Simulation summary

With vdW-DF2, we obtain for SiBr4 adsorbed on a bare RuAl(110) slab (coverage 1.00 per nm², intact) (remark: at best metastable, as a reacted form is lower in r2SCAN+rVV10) a shortest Br-Ru bond length between adsorbate and surface of 2.93 Å.